Zr2PdAuGa2 in P-3m1, 2 + 2 superlattice / DFT (PBEsol) / heat of formation -0.72 eV atom⁻¹
cubic NaSrSb in F-43m / HSE06 hybrid DFT / hole conductivity effective mass (directional harmonic mean) 2.829 m₀
orthorhombic SnPbBiSbO4Cl2 in Amm2, 1/1 superlattice / DFT-LDA / electron effective mass 0.34 m₀
orthorhombic RuSb in Pnma / BLYP / electronic DOS in a window of about ±0.4 eV centered on the Fermi energy 0.870 states/eV per atom
monoclinic BaSrCa2Ag2 in C2/m, 2/2 superlattice / MACE-MPA-0 (machine-learned potential) / K0 20 GPa
LaFI2, sheet, two layers, parallel, I over La / HSE06+D3 / conduction band minimum below the vacuum level 3.36 eV
tetragonal CaCoRuSiGe in P4mm, 1/1 superlattice / DFT-LDA (remark: doubtful: it includes the strain energy of another functional's geometry) / heat of formation -0.60 eV atom⁻¹
tetragonal MoPdCo2Ge2 in P4mm / PBEsol+DMFT / calculated Eg 0.00 eV